Calculated properties

At the DFT (r2SCAN) level, Pt2HfO6 [P42/mnm] shows an E_f of -1.6 eV atom⁻¹.
At the Boltzmann equation in the hybrid HSE06 level, CaZr(AsO4)2 [I-4m2] shows a relative coherence contribution to the lattice thermal conductivity at 300 K (BTE, HSE06) of 4.33 %, a κph anisotropy ratio (max/min, 300 K, HSE06-BTE) of 1.49, a κL along the lowest-κ direction at 300 K (HSE06, BTE) of 7.29 W/mK, a HSE06-BTE average phonon linewidth normalized by frequency at 300 K of 1.58 %, an orientationally averaged κph at T = 300 K from the BTE with HSE06 force constants of 8.49 W/mK and an average lattice thermal conductivity at 300 K for a grain size of 20 nm (HSE06) of 3.9 W/mK.
According to DFT (r2SCAN), BaZr2N3 (barium zirconium nitride) [P-3m1] has a second-largest principal plasma energy ħω_p as a fraction of the largest of 1, an integrated solar absorptance A_sol of an optically flat surface of 58 %, a daylight transmittance at a film thickness of 10 nm of 83 %, a −Re(ε)/Im(ε) at a wavelength of 633 nm of 0.00, an optical reflectance for 633 nm light of 9 % and a difference in %R between polarizations (λ = 633 nm) of 9 points.
According to DFT (r2SCAN), Ca3MgB8O16 [Pc] has an atomic volume of 10 Å³/atom.
According to DFT (r2SCAN), WC-type CrC has a bulk modulus B of 362 GPa.
According to DFT (r2SCAN), HfTi2Cu intermetallic [P4/mmm] has a calculated bandgap energy of 0.0 eV.
According to Boltzmann equation in the hybrid HSE06, Tl2PbVO4 (thallium lead vanadium oxide) [Pnma] (remark: without scattering by spins) has a κph anisotropy ratio (max/min, 300 K, HSE06-BTE) of 3.84, a κL along the lowest-κ direction at 300 K (HSE06, BTE) of 0.42 W/mK and a Tr(κph)/3 at 300 K at the HSE06 level of 0.83 W/mK.
According to a fit to the RPA's screening (on r²SCAN's bands), CsGaTe2 (cesium gallium telluride) [C2/c] has an inverse range of the dielectric screening of 1.11 Å⁻¹.
According to DFT (r2SCAN), the (10-14) surface plane of Ru3OsSi4 (ruthenium osmium silicide) [R-3m] has a work function φ of 4.7 eV.
According to strained cells' stresses (r²SCAN), NaMg3NbAs4 (sodium magnesium niobium arsenide) [P-43m] (temperature: 600, bands: hse06, carriers: holes, doping: 19) has a longitudinal elastic stiffness given to AMSET of 53 GPa.
According to r²SCAN+rVV10, (NF3)2·HF [C2] has a ρ_calc of 2.13 g/cm^3, a formation energy with respect to competing phases of 38 meV atom⁻¹ and a cohesive energy (E_coh) of 2.57 eV atom⁻¹.
According to hybrid DFT (HSE06), double perovskite Sr2AlNbO6 (temperature: 300) has a highest principal lattice thermal conductivity at 300 K from the Peierls–Boltzmann equation with the HSE06 hybrid functional of 9.38 W/mK, a Tr(κL)/3 of the isotope-pure crystal at 300 K from the phonon Boltzmann equation with HSE06 of 9.40 W/mK, a four-phonon scattering fraction for heat-carrying phonons at 300 K (BTE, HSE06) of 15.6 %, a thermal-conductivity-weighted median phonon mean free path at 300 K from HSE06 BTE calculations of 7.4 nm, an a-axis lattice thermal conductivity at 300 K (BTE, HSE06) of 9.38 W/mK and a bb component of the lattice thermal conductivity tensor at 300 K (BTE with HSE06 force constants) of 9.38 W/mK.
At the DFT (r2SCAN) level, BaAg9 intermetallic [P-31m] shows a shear modulus of 10 GPa and a Young's modulus of 29 GPa.
At the hybrid DFT (HSE06) level, LaAlN2 [I-42d] (remark: without LO-TO splitting) shows a highest Γ-point phonon frequency of 695 1/cm.
At the DFT (r2SCAN) level, In8Pb2Sn intermetallic [I4/mmm] shows a net spin moment of 0.0 μ_B/atom.
At the r²SCAN+rVV10 level, Zr3Ag intermetallic [P6_3/mmc] shows a ρ_calc of 7.47 g/cm^3, a cohesive energy (E_coh) of 5.18 eV atom⁻¹ and a DOS at the Fermi level of 0.984 per eV per atom.
According to hybrid DFT (HSE06), Na3HTe [P6_3/mmc] has a calculated Eg^dir of 3.45 eV.
At the BSE on r²SCAN level, (ClF2)(BF4) [Amm2] shows a X-ray linear dichroism (XLD) at the chlorine K edge of 2.05 Mb and a BSE core-exciton binding energy of the first Cl K-edge peak of 6.9 eV.
At the phonons at Γ and the response to a field (r²SCAN) level, antiperovskite Li3HTe (temperature: 900, bands: hse06, carriers: holes, doping: 19) shows a total (electronic + ionic) dielectric constant passed to AMSET of 18.0 and an effective phonon energy for polar optical scattering of 52 meV.
At the DFT (r2SCAN) level, AuO2 (gold oxide) [Pnnm] shows a net spin moment of 0.0 μ_B/atom.
At the r²SCAN+rVV10 level, InTaCl3 (indium tantalum chloride) [R-3] shows a shear modulus of 8 GPa and a Young's modulus of 23 GPa.
According to hybrid DFT (HSE06), NaInSn3Ge2 (sodium indium tin germanide) [P2_12_12] has a calculated Eg^dir of 0.67 eV.
According to phonons alone in r²SCAN, at 300 K, ScZrN2 [R-3m] (spin-orbit: if heavy) has a phonon contribution to the electrical resistivity at 300 K at the r2SCAN level, with any spin-orbit coupling (SOC) correction included of 13.28 μΩ·cm and an electron MFP at 300 K (r²SCAN, incl. SOC correction if any) of 8.1 nm.
At the DFT (r2SCAN) level, TlCuThTe3 (thallium copper thorium telluride) [Pnma] (temperature: 300) shows a lattice contribution to the thermal conductivity at 300 K, maximized over direction (Boltzmann equation, r2SCAN functional) of 0.66 W/mK, a direction-averaged phonon thermal conductivity of the isotopically pure crystal at 300 K from the Boltzmann transport equation with r2SCAN of 0.58 W/mK, a four-phonon scattering fraction for heat-carrying modes at 300 K from the Boltzmann transport equation with r2SCAN of 10.8 %, a phonon mean-free-path at a normalised accumulated thermal conductivity of 0.5 at 300 K (Peierls–Boltzmann equation, r²SCAN) of 19.2 nm, a lattice thermal conductivity κa at 300 K from r2SCAN BTE calculations of 0.55 W/mK and a lattice thermal conductivity along the b axis at 300 K (BTE, r2SCAN) of 0.66 W/mK.
At the r²SCAN+rVV10 level, InAl2Sb3 (indium aluminum antimonide) [P3m1] shows a shear modulus of 28 GPa and a Young's modulus of 72 GPa.
At the r²SCAN+U level, NaCoRh2O5 (sodium cobalt rhodium oxide) [Cmcm] shows a bulk modulus B of 150 GPa.
At the DFT (r2SCAN) level, Na2InBO4 [I-4] shows a bulk modulus B of 90 GPa.
According to DFT (r2SCAN), LiSiB [F-43m] has a calculated Eg^dir of 2.65 eV.
According to DFT (r2SCAN), Li5TaO5 [C2/m] has an E_f of -2.5 eV atom⁻¹.
In experiments on GaSb (zincblende, F-43m), the thermal conductivity is 33 W/(m K) (298 K). According to r²SCAN+rVV10, wurtzite GaSb [P6_3mc] (temperature: 300) has a lattice contribution to the thermal conductivity at 300 K, maximized over direction (Boltzmann equation, r2SCAN functional) of 30.67 W/mK, a direction-averaged phonon thermal conductivity of the isotopically pure crystal at 300 K from the Boltzmann transport equation with r2SCAN of 29.96 W/mK, a r2SCAN+rVV10 four-phonon scattering fraction for heat-carrying modes at 300 K of 20 %, a phonon mean-free-path at a normalised accumulated thermal conductivity of 0.5 at 300 K (Peierls–Boltzmann equation, r²SCAN) of 270.8 nm, a lattice thermal conductivity κa at 300 K from r2SCAN BTE calculations of 30.67 W/mK and a lattice thermal conductivity along the b axis at 300 K (BTE, r2SCAN) of 30.67 W/mK.
When P2S3 (phase not stated) is measured, the formation enthalpy is -0.167 eV/atom (relative to white phosphorus). According to r²SCAN+rVV10, P2S3 [P2_1] has an E_f of -0.2 eV atom⁻¹.
According to r²SCAN+U, VMoO5F [P31m] has an E_f of -2.1 eV atom⁻¹.